Calculated properties

Compound  System  Functional  Remark  Result
gas-phase dissociative electron attachment e⁻ + tfac → CH3C(O)CHCCF3⁻ + O  parent molecule: the neutral radical of the trifluoroacetylacetonato ligand  ωB97M-V//ωB97X-D3(BJ)  not checked against measurements  thermodynamic threshold (T = 0 K) 2.80 eV
amorphous InGaZnO4 (cooled at 3 K/ps)  O atom (bonded to 1 In, 1 Ga and 1 Zn; 3.05 Å from the defect) at an O vacancy holding one H (charge -1; as H on metal; the missing O was bonded to 2 Ga and 1 Zn; nearest metals Zn at 1.4 Å, Ga at 1.4 Å, Ga at 2.0 Å, Zn at 3.4 Å and Zn at 3.7 Å)  LAK on r2SCAN geometries  such values missed their lab check; a learned potential made the glass; it may ionize in a larger cell; metals trap two of the electrons, and in HSE06 such forms are almost never as stable as charge +1  C_Q (e²qQ/h) of ¹⁷O 3.08 MHz
a bilayer of WSSe (S-W-Se from the bottom) on MoSe2 in AbA CbC stacking  sites lettered from the bottom, anions in capitals, strained to a common lattice  HSE06-D3(BJ) on r2SCAN+rVV10 geometries  not checked against measurements  potential step ΔV (upper minus lower vacuum) 704.4 mV
cubic In₂O₃  Znᵢ  r2SCAN with HSE06 band edges  a further charge may be stable; a lower state may be missing  maximum stable charge state 2 e; q_min (lowest stable charge state) 0.00 e
amorphous Ga2O3  O atom (bonded to 3 Ga; 3.04 Å from the defect) at interstitial H (charge -1; as a hydroxyl; nearest metals Ga at 2.6 Å, Ga at 2.6 Å, Ga at 2.8 Å, Ga at 2.9 Å and Ga at 3.1 Å)  r2SCAN meta-GGA  such values missed their lab check; a learned potential made the glass; metals trap two of the electrons, and in HSE06 such forms are almost never as stable as charge +1; includes a lasting rearrangement of the glass; the sign means little, as η is near 1  C_Q (e²qQ/h) of ¹⁷O 5.37 MHz; asymmetry parameter η of the electric field gradient tensor 0.91
CH₃C(CH₂)(CH₃)N(ads) on Si-terminated t-MoSi₂(112) (N precoverage = 7.3 nm⁻²)  slab area 1.24 × 10⁻¹⁴ cm² per cell  r2SCAN+rVV10//rev-vdW-DF2  the same calculation in rev-vdW-DF2 missed its lab check on clean surfaces; the surface itself rearranges; the layer rearranges into a higher form than its reference, and a lower one may exist; the layer has a lower arrangement that the search missed; may include a further rebuilding of the surface  formation energy E_f with respect to gaseous CH₄, NH₃ and H₂ 1.93 eV; ΔE_ads relative to the clean surface (positive = weaker adsorption) -0.23 eV
Y,Ge-codoped m-HfO₂ (P21/c), 12.5% Y and 6.25% Ge per cation site, compensating V_O on 3.12% of O sites  zero pressure, one Hf₂₆Y₄Ge₂O₆₂ SQS  r2SCAN+rVV10  -  average QTAIM atomic charge of Y 2.24 e; average QTAIM atomic charge of Hf 2.71 e; average QTAIM atomic charge of Ge 2.50 e; average QTAIM atomic charge of O -1.36 e
thermal ALD of NiSi on Ni/Si-terminated NiSi(111) from Ni(CH2CHCH2)Cp, then SiH3N(CH3)2  doses: 10 Pa for 2 s then 100 Pa for 10 s, with 5 s purges  a mean-field microkinetic model on rev-vdW-DF2 (worse than guessing on published processes)  this model missed its lab check; the model has no sink for the precursor's carbon, so any that stays limits growth; no growth of NiSi, with solid C favoured; that may be false, as this functional puts deposition too far uphill; not yet steady  net per-cycle Ni growth at 100 °C 0.00 atoms/nm²; net per-cycle Si growth at 100 °C 0.00 atoms/nm²; net per-cycle Ni growth at 200 °C 0.0080 atoms/nm²; net per-cycle Si growth at 200 °C 0.016 atoms/nm²; net per-cycle Ni growth at 300 °C 0.0073 atoms/nm²; net per-cycle Si growth at 300 °C 0.015 atoms/nm²
an adlayer of acac on Ir(211)  1.82 nm² cell, acac: acetylacetonate  r2SCAN+rVV10//rev-vdW-DF2  not checked against measurements  Ē_f per adsorbate (θ = 0.5 nm⁻², zero of energy: CH₄(g), H₂O(g), H₂(g)) 3.49 eV; Ē_f per adsorbate (θ = 1.1 nm⁻², zero of energy: CH₄(g), H₂O(g), H₂(g)) 3.52 eV; Ē_f per adsorbate (θ = 1.6 nm⁻², zero of energy: CH₄(g), H₂O(g), H₂(g)) 3.66 eV; Ē_f per adsorbate (θ = 2.2 nm⁻², zero of energy: CH₄(g), H₂O(g), H₂(g)) 3.69 eV; Ē_f per adsorbate (θ = 2.7 nm⁻², zero of energy: CH₄(g), H₂O(g), H₂(g)) 4.10 eV; Ē_f per adsorbate (θ = 4.4 nm⁻², zero of energy: CH₄(g), H₂O(g), H₂(g)) 4.91 eV
amorphous 1:1:2 indium-gallium-zinc oxide  O atom (bonded to 1 In, 1 Ga and 1 Zn; 2.87 Å from the defect) at an O vacancy (charge 0; the missing O was bonded to 2 Ga and 1 Zn; nearest metals Ga at 1.6 Å, Ga at 1.6 Å, Zn at 2.4 Å, Zn at 3.2 Å and Zn at 3.6 Å)  HSE06 on r2SCAN geometries  such values missed their lab check; a learned potential made the glass  C_Q (e²qQ/h) of ¹⁷O -3.28 MHz
reaction Rh(EtCp)* + O* → Rh(cyclo[C(CHCH3)CHCHCHCH])* + OH* on Rh(111)  -  harmonic transition-state theory on optB88-vdW//rev-vdW-DF2  the same calculation in rev-vdW-DF2 missed its lab check on barriers; the barrier may be too low, as DFT didn't follow the whole path  common logarithm of the rate constant of the forward reaction in s⁻¹ per site, at 200 °C and unit coverages 2.8; common logarithm of the rate constant of the forward reaction in s⁻¹ per site, at 300 °C and unit coverages 4.6; common logarithm of the rate constant of the forward reaction in s⁻¹ per site, at 400 °C and unit coverages 5.8; log10 of the backward rate constant in site⁻¹ s⁻¹ at 300 °C and unit coverages 6.3
amorphous indium-gallium oxide (3:1 In:Ga)  In atom (with a share of the trapped electrons; neighbours O at 2.07, 2.15, 2.16 and 2.19 Å; nearest metal In at 2.87 Å; 2.19 Å from the defect) at an O vacancy (charge 0; the missing O was bonded to 4 In; nearest metals In at 1.8 Å, In at 2.2 Å, In at 2.3 Å, In at 2.4 Å and Ga at 3.6 Å)  r2SCAN meta-GGA  not checked against measurements; a learned potential made the glass; with the core hole its sign may differ  initial-state In 1s core-level binding energy shift relative to the In average in the defect-free film 0.26 eV; ΔE_B(In 1s, initial state) with respect to the same site in the defect-free cell 0.16 eV